Calculated properties

Formula & System & Method & Remark & Result \\
\hline
Hf(NMe2)4 adsorbed on bare GaN(10-10) & intact molecule, surface coverage 0.55 nm^-2 & r2SCAN+rVV10 & not checked against measurements & adsorption energy (negative if bound) -4.76 eV \\
amorphous In-Ga-Zn oxide (In:Ga:Zn = 3:1:2) & O atom (bonded to 2 In and 2 Zn; 3.52 Å from the defect) at an O vacancy holding one H (charge -1; as H on metal; the missing O was bonded to 3 In; nearest metals In at 1.5 Å, In at 2.2 Å, Ga at 2.5 Å, In at 2.7 Å and In at 3.5 Å) & HSE06 on r2SCAN geometries & such values missed their lab check; a learned potential made the glass; it may ionize in a larger cell; metals trap two of the electrons, and in HSE06 such forms are almost never as stable as charge +1; includes a lasting rearrangement of the glass & ¹⁷O quadrupolar coupling constant C_Q 2.79 MHz \\